Computed values

Q: What does AM05 give for Sc2GaAlN4 (space group I-4)?
A: The CBM effective mass is 1.63 mₑ.

Q: What does PBEsol give for Sc2Ti2O7 (space group C2/m)?
A: The Voigt–Reuss–Hill shear modulus is 48.89 GPa, the Young's modulus E in the Hill approximation is 131.6 GPa, the largest normal-mode wavenumber at the simulation cell's Brillouin-zone center is 873.5 cm⁻¹, the Poisson's ratio ν_H in the Hill approximation is 0.346, the polycrystalline longitudinal elastic wave velocity v_l is 7.737 km s⁻¹ and the transverse wave speed c_T in a polycrystalline solid is 3.755 km s⁻¹.

Q: What does BEEF-vdW give for Ca4AlAs (space group P4/mmm)?
A: The calculated bandgap is 0.00 eV.

Q: What does r2SCAN give for Ba4Pd4Te3Se (space group Imm2) (+3% biaxial strain in the (010) plane, other dimensions held) (remark: without LO-TO splitting)?
A: The highest optical phonon frequency at Γ is 129 cm⁻¹.

Q: What does PBEsol give for MgIn3O (space group Pm-3m)?
A: The formation enthalpy is -0.22 eV atom⁻¹.

Q: What does PBE0 give for Cu2NiSiO4 (space group P2/m) (+0.8% uniaxial strain along [001])?
A: The largest on-site spin moment is 1.711 Bohr magnetons, the strain energy is 0.553 meV/atom and the applied uniaxial stress (σ > 0 for tension) is 2.232 GPa.

Task: estimate the HSE12 result for PbSi3CGe3 (space group R3m).
Answer: mean atomic volume 20.4 A^3/atom

Q: What does HSE06 give for ZnIn2S2Se2 (space group P1) (at 6 GPa) (remark: without LO-TO splitting)?
A: The highest optical phonon frequency at Γ is 346 cm⁻¹.